formula & symmetry & case & theory & remark & result \\
\hline
non-crystalline In–Ga–Zn oxide with [In]:[Ga]:[Zn] = 1:3:6 & - & O atom (neighbours Ga at 1.86 Å (which has 3 O), Ga at 1.90 Å (4 O), Zn at 2.15 Å (5 O), Zn at 2.22 Å (4 O); 2.67 Å from the defect) at an O vacancy (charge +1; the missing O was bonded to 1 In, 1 Ga and 2 Zn; nearest metals Ga at 1.9 Å, Zn at 2.0 Å, Zn at 2.3 Å, In at 2.8 Å and Ga at 3.5 Å) & HSE06 on r2SCAN geometries & not checked against measurements; a learned potential made the glass; this form is never the stable one in HSE06 & ¹⁷O Fermi contact term -69.7 MHz; ¹⁷O hyperfine coupling Axx (smallest-magnitude principal value) -55.4 MHz; intermediate-magnitude ¹⁷O A-tensor principal component -56.0 MHz; principal ¹⁷O hyperfine coupling constant of largest magnitude -97.7 MHz \\
HCl adsorbed on a clean amorphous InGaZnO4 surface & - & molecular adsorbate, areal density 0.86 nm⁻² & HSE06-D3//r2SCAN+rVV10 & not checked against measurements; one small patch, and a learned potential made the glass; at best metastable, as a reacted form is lower in r2SCAN+rVV10 & E_ads (negative for stable adsorption) -0.52 eV \\
aqueous oxidation of the Si-Si bond of SiH2(OH)-Si(SiH3)2GeH3 (a cluster model of SiGe) by peracetic acid & - & extra explicit H2O: 3, etchant: 1 mol/L, reaction type: multistep oxidation & PBE0-D3(BJ)/SMD//B3LYP-D4 & this method missed its lab check & Δ‡G at 25 °C (greatest increase from the reactants or any preceding local minimum) 81.4 kJ mol⁻¹; log10 of the Eyring rate constant per bond (s⁻¹) at 25 °C and 1 M etchant -1.5 \\
rocksalt-structured Al0.67Sc0.33N with 2.08% of its cation sites taken by Ca and 2.08% by Hf & - & 0 GPa, Al30Sc16HfCaN48 quasirandom supercell, single configuration & r2SCAN+rVV10 & not checked against measurements & a lattice parameter 4.244 Å \\
CHCHCCHO adsorbed on Ir(111) & - & - & rev-vdW-DF2 & - & d(C_ads–Ir_surf), shortest 2.00 Å; d(O_ads–Ir_surf), shortest 2.05 Å; d_C–H of the adsorbed species 1.10 Å; maximum C–C bond distance in the adsorbate 1.45 Å; d_C–O of the adsorbed species 1.34 Å \\
β-silicon nitride & - & zinc incorporated on the silicon sublattice, overall spin moment 2 μB when the defect charge is 0, 1 μB when it is -1 & DD-r2SCAN + one-dimensional multiphonon theory with HSE06 coupling & from an extrapolated curve; near or past the s-wave limit, so it only shows fast capture; such values missed their lab check badly, and real capture can be far faster & direct multiphonon hole capture cross-section at 300 K, charge state -1 6.5e-13 cm² \\
non-crystalline In2O3 & - & O atom (bonded to 3 In; 1.71 Å from the defect) at interstitial H (charge +1; as a hydroxyl; nearest metals In at 2.6 Å, In at 2.7 Å, In at 2.8 Å, In at 2.9 Å and In at 3.1 Å) & DFT-r2SCAN & such values missed their lab check; a learned potential made the glass & nuclear quadrupole coupling constant C_Q of ¹⁷O 2.98 MHz; ηQ 0.59 \\
gas-phase reaction Ru(acac)3 → Ru(acac)2 + acac & - & acac: acetylacetonate & a collision-limit estimate on PBE0-D3(BJ) with Lindemann falloff & not checked against measurements & lg(k_upper / s⁻¹) at 300 °C, 100 Pa of N2 -6.1 \\
bare, unpassivated (110) RuAl & - & O atom (bonded to H and O, and to Ru of the surface) of intact adsorbed H2O2, coverage 1.00 × 10¹⁴ cm⁻² & PBEsol ΔSCF on r2SCAN+rVV10 geometries & its lab check passed, but had no case like this; at best metastable, as a reacted form is lower & O 1s core-level binding energy relative to EF (calibrated against one experimental peak) 533.18 eV \\
4H-silicon carbide & - & complex formed by a vacant carbon site and titanium incorporated on the silicon sublattice, C_h–Si_k site pair, total magnetization 0 μ_B (q = 0) and 1 μ_B (q = -1) & DD-r2SCAN & the spin is unsure & total mass-weighted distortion ΔQ (0/-1) 1.29 amu^½ Å; peak atomic displacement for the 0/-1 charge-state pair 0.11 Å \\
oxygen-doped wurtzite Al0.75Sc0.25N (6.25% of the anion sites) with 2.08% compensating cation vacancies & - & (0001) film, in-plane biaxial strain 0%, a single quasi-random Al35Sc12N45O3 configuration & r2SCAN+rVV10 & - & CN_eff(O) 2.8; mean bond distance of O to its bonded neighbours 1.873 Å \\
Si(100)-(2×1), with one Cl on each dimer atom & - & C atom (in C7H6O; bonded to H, O and C, and to Si of the surface) of reacted benzaldehyde (inserted into a surface Si-Si bond), coverage 0.85 per nm² & HSE06 ΔSCF on r2SCAN+rVV10 geometries & not checked against measurements; other products may be lower & core-level C 1s binding-energy shift (relative to C bonded to H, O and C in gaseous benzaldehyde) -2.15 eV \\
gas-phase dissociative electron attachment e⁻ + P(NMe2)2 → P(NMe2) + NMe2⁻ & - & - & ωB97M-V//ωB97X-D3(BJ) & not checked against measurements & thermodynamic energy threshold E_thr at 0 K 2.25 eV \\
[In(C2H3O2)(H2O)5]2+ cation in aqueous media & - & octahedral, singlet, ligand bound by 1 carboxyl O; ligand, in any protonation state: acetate & ωB97M-V/SMD//B3LYP-D4 with no outer waters & - & E(HOMO) -10.729 eV; LUMO energy (may be a diffuse state) -0.050 eV; continuum solvation energy -968.3 kJ mol⁻¹; μ about the COM 13.47 D \\
a-In-Ga-O (cation ratio In:Ga = 1:1) & - & In atom (neighbours O at 2.01, 2.11, 2.14, 2.16, 2.29 and 2.45 Å; nearest metal Ga at 3.10 Å; 2.45 Å from the defect) at an O vacancy (charge +2; the missing O was bonded to 1 In and 2 Ga; nearest metals Ga at 1.9 Å, In at 2.5 Å, Ga at 2.7 Å, In at 3.4 Å and Ga at 3.5 Å) & DFT-r2SCAN & not checked against measurements; a learned potential made the glass; includes a lasting rearrangement of the glass; without the cell's charged background, about 0.2 eV higher per unit of positive charge; with the core hole its sign may differ & initial-state indium 1s core-electron binding energy minus its mean value in the film without defects 0.14 eV; In 1s binding energy shift in the initial-state approximation, relative to the same atom without the defect 0.46 eV \\
Sn(NMe2)4 adsorbed on Si0.5Ge0.5(100), with OH on each dimer's Si and H on its Ge, on alternate sides of the row & - & coverage 0.82 per nm², reacted: SnC8H26N4 (with H2 from the surface, on Ge) & HSE06-D3//r2SCAN+rVV10 & not checked against measurements; one random arrangement of the alloy; other products may be lower & E_ads for reactive adsorption from the gas phase (negative if exothermic) -2.28 eV \\
reaction SiCl2N(CH3)2* → SiClN(CH3)2* + Cl* on Ru/Si-terminated CsCl-type RuSi(110) & - & - & optB88-vdW//rev-vdW-DF2 & the same calculation in rev-vdW-DF2 missed its lab check & forward activation barrier from the adsorbed reactant 0.56 eV \\
2H-tungsten diselenide & No. 194 & interstitial titanium atom & DD-RSH-CAM & a lower state may be missing; a less sure level; less sure for a partly filled d or f shell; a charge may not be stable; this method missed its lab check & trap level Et − Ev (2+/+) 1.25 eV; trap depth Ec − Et (2+/+) 0.26 eV \\
Mn at the coincidence interface of Ru(0001) with β-Si3N4(0001) & - & substituting for Ru 0.9 Å from the interface plane, one solute atom per 1.58 nm², matched at 25:3 surface cells, rotated by 30°, Si3N4 strained by 2.6% and 2.6% & DFT-r2SCAN & not checked against measurements; an idealized interface, with no sites tried inside the Si3N4 & segregation energy ΔE_seg from a bulk Ru substitutional site (negative if bound) -0.63 eV \\
HfO2 in the tetragonal P42/nmc structure with In replacing 6.25% of the cations, charge-balanced by vacancies on 1.56% of the O sites & - & 0 GPa, Hf30In2O63 quasirandom supercell, single configuration & r2SCAN+rVV10 & this method missed its lab check; the tetragonal cell is distorted, and is tetragonal only on average & mean strain-clamped static permittivity, electronic plus ionic 30.3; lowest principal static dielectric constant at constant strain 19.1; middle principal static relative permittivity at fixed strain 34.1; largest principal static dielectric constant at fixed strain 37.7 \\
rocksalt zirconium nitride & No. 225 & gallium incorporated on the zirconium sublattice & DFT-PBEsol & not checked against measurements & change in defect formation energy at -1.5% volumetric strain under hydrostatic deformation -71 meV; change in defect formation energy at +1.5% volumetric strain under hydrostatic deformation 61 meV; formation energy relative to the unstrained crystal at -2% biaxial strain in the (001) plane -208 meV; formation energy relative to the unstrained crystal at +2% biaxial strain in the (001) plane 80 meV; change in defect formation energy at -1% strain under uniaxial stress along [100] -39 meV; change in defect formation energy at +1% strain under uniaxial stress along [100] 22 meV \\
thermal ALD of NbSi2 on Si-terminated NbSi2(10-12) from NbF5, then SiH4, then H2 & - & doses: 10 Pa for 2 s then 100 Pa for 10 s then 100 Pa for 10 s, with 5 s purges & a mean-field microkinetic model on r2SCAN+rVV10//rev-vdW-DF2 (worse than guessing on published processes) & this model missed its lab check; saturation is unsure, as dense layers rebuild the surface; a dose's limit may be the assumed depth at some temperatures & ALD window lower temperature limit, 50–400 °C scan 150 °C; upper temperature limit of the ALD window (scanned from 50 to 400 °C) 400 °C \\
F replacing one S atom in an isolated Janus WSSe monolayer of 2H type & - & - & dielectric-dependent range-separated hybrid r2SCAN & - & highest thermodynamically stable charge state 1 e; minimum stable charge state -1 e \\
the reaction MoO2(C2H5)Br* + H* → MoO2Br* + C2H6* on Mo(110) & - & - & rev-vdW-DF2 & this method missed its lab check; the saddle is only one stage's, and another may be higher; DFT didn't follow the whole path & barrier height from the separately adsorbed reactants 1.40 eV \\
interstitial N at the coincidence interface of Si-terminated NiSi2(111) with Ti-terminated TiN(111) & - & Γ = 1/0.88 atoms/nm², 7:12 interface supercell, twisted by 10.9°, TiN lattice strained -2.8% and -2.8% & DFT-r2SCAN & not checked against measurements; an idealized interface, with no sites tried inside the TiN & minimum segregation energy over all sites, referenced to an interstitial site in bulk NiSi2 (negative = attractive) -2.28 eV \\
α-quartz silica & No. 154 & complex formed by a vacant silicon site and fluorine incorporated on the oxygen sublattice, charge -1, C1 symmetry, local vibrational mode: the highest of 2, mainly a stretch of O-O, in a phonon gap & PBEsol at r2SCAN's lattice & its lab check passed, but had no case like this & harmonic wavenumber ν̃ 980 cm⁻¹ \\
the product complex of the gas-phase silylation AlH(CH3)2 + Si2Cl6 → Al(SiCl3)(CH3)2 + SiHCl3 & - & singlet & ωB97X-D3(BJ) & - & d(Al–H) for the bond broken by the reaction 3.24 Å; Mayer bond order (MBO) of the Al–H bond cleaved during the reaction 0.00; length of the Si-Si bond cleaved in the reaction 3.92 Å; bond order (Mayer) of the cleaving Si–Si bond 0.00; r(Al–Si) for the bond made in the reaction 2.45 Å; bond order (Mayer) of the Al–Si bond formed on going from reactants to products 0.78 \\
the gas-phase protolysis SiHCl3 + HI → SiCl3I + H2 & - & - & ωB97X-D3(BJ) & - & S(TS) − S(separated reactants) at 298 K and 1 bar on the singlet spin surface -137.7 J/(mol K); ZPE contribution to ΔH‡ relative to the separated reactants on the singlet surface 0.4 kJ mol⁻¹ \\
AlN(0001) with 0.75 ML NH2 + 0.25 ML NH3 on the surface Al atoms & - & reaction N-H* + butanal → N-(butanal·H)*, surface cell area 1.00 nm² & ωB97M-V//r2SCAN+rVV10 & not checked against measurements; the polar slab has an unscreened field & reaction energy from the separated reactants to the adsorbed products 0.01 eV \\
unsupported (111) nanosheet comprising 2 cationic layers of orthorhombic Pca21-ZrO2 & - & polar axis [001], coverage of 4 H2O per 46 Å² on each face, with 1 H⁺ per 46 Å² shifted from the positive face to the negative face & one-shot HSE06 on r2SCAN+rVV10 orbitals and geometries & not checked against measurements; some molecules are loosely bound and turn easily; sensitive to the arrangement of H; the k-mesh can miss a band edge & ionization energy (IE) of the surface toward which the polarization points 7.00 eV; VBM depth below the vacuum level of the negative polar face 6.35 eV; electron affinity (positive polarization face) 1.18 eV; Eea (negatively polarised face) 0.53 eV; calculated VBM–CBM gap (counting any surface states) 5.82 eV \\
an interstitial O2 molecule in amorphous In-Zn oxide (In:Zn = 1:2) & - & at a site beside a void where it rests at charge 0 as a triplet O2 molecule, with O bonded to In at 2.52 Å, In at 2.55 Å, and O bonded to Zn at 2.49 Å & DFT-HSE06 & a learned potential made the glass; not checked against measurements, and a related check on crystals missed; one site in one model; includes a lasting rearrangement of the glass & trap depth Ec − Et (0/2−) 0.74 eV; trap depth Ec − Et (−/2−) 0.71 eV \\
a-Al2O3 with 7.2 OH groups per nm² after chemisorption of Ru(DMBD)(CO)3 as Ru(DMBD)(CO)2* with loss of CO & - & reaction Ru(dmbd)(CO)2* + H2 → RuH(CO)2(dmbd·H)*, surface cell area 1.11 nm² & r2SCAN+rVV10 & not checked against measurements; a higher saddle may lie on the way; an unconfirmed saddle; one patch of a glass that a learned potential made; the slab has a lower form & activation energy Ea referenced to the adsorbed state 1.01 eV; TS energy relative to separated reactants 0.91 eV \\